DFT results

optB88-vdW//rev-vdW-DF2 gives the CCHCHCHC adsorbate on Ir(100) (remark: the same calculation in rev-vdW-DF2 missed its lab check) a formation energy (against CH4(g) and H2(g)) of 4.45 eV.